Simulation summary

(110)-oriented ordered Sc0.5In0.5N surface [P4/mmm], 9.1 Å film by PBEsol => surface energy per unit area 1.04 J/m^2
GaAl3Sb4 [R3m], (11-20) surface, 11.0 Å film by PBE => surface energy per unit area 0.52 J/m^2